First-principles data

| compound | space group | case | functional | remark | result |
|---|---|---|---|---|---|
| HfW2O8 (hafnium tungstate) | No. 164 | - | rev-vdW-DF2 | - | length of lattice vector a 5.909 angstrom; c-axis lattice parameter 5.891 angstrom; crystallographic density Dx 6.284 g/cm3; avg. NN distance rNN 1.810 angstrom |
| PdNi5Te6Se2 | No. 160 | +2% equibiaxial strain in (0001) | r²SCAN | - | average DOS within approximately ±0.4 eV of the Fermi level 0.606 states/eV per atom; E_strain 5.855 meV atom⁻¹; average in-plane normal stress (+ tensile, − compressive) 2.287 GPa |
| TiSn2NbSe8 | No. 156 | using the TiSn2NbS8 cell parameters | rVV10 | - | theoretical band-gap energy 0.00 eV |
| FeCo3Ge | Cmcm | at 4 GPa | r2SCAN+rVV10 | - | theoretical band-gap energy 0.00 eV |
| Al4Zr2C5 | No. 166 | +1.5% uniaxial strain parallel to [1-100] | r²SCAN | - | average Poisson strain -0.309 % |
| Fe5CoZn2 | No. 55 | - | r²SCAN | doubtful: two programs disagree under PBEsol | spin polarisation near the Fermi level -58.49 % |
| TiCo7 | No. 187 | +0.75% equibiaxial strain in (0001) | GGA-PBEsol | doubtful | volume per atom 10.9 Å³/atom |
| TiMoAs2 | No. 26 | +2% uniaxial strain parallel to [001] | r²SCAN | - | length of lattice vector a 3.411 angstrom; b-axis lattice constant 6.353 angstrom; c-axis lattice parameter 6.223 angstrom; crystallographic density Dx 7.232 g/cm3; avg. NN distance rNN 2.518 angstrom; minimum first-shell distance around Ti 2.509 angstrom |
| Ti4TaC5 | No. 87 | using the Zr4TaC5 cell parameters | DFT-LDA | - | average DOS within approximately ±0.2 eV of the Fermi level 0.286 states/eV per atom |
| PdPt2AsTe | No. 11 | using the PdNi2AsTe cell parameters | AM05 | - | theoretical band-gap energy 0.00 eV |
| Zr3TiO8 | P-43m | at 7.5 GPa | GW (G0W0@PBEsol) | - | theoretical band-gap energy 5.48 eV |
| TiVPt2Se8 | No. 10 | using the ZrVPt2Se8 cell parameters | rVV10 | - | net magnetic moment μ 0.10 μ_B/atom |
| HfAlIr2 | No. 225 | - | PBEsol+SOC | - | average DOS within approximately ±0.2 eV of the Fermi level 0.806 states/eV per atom |
| Rb4Mg2SnSi | No. 38 | using the Cs4Mg2SnSi cell parameters | HSE | - | theoretical minimum direct energy gap 0.424 eV |
| Fe2Rh3Pt2Ni | Amm2 | - | PET-OMat-S (machine-learned potential) | - | volume per atom 13.6 Å³/atom |
| Ge2ZrSnO6 | No. 6 | - | MS1 | - | theoretical band-gap energy 2.71 eV |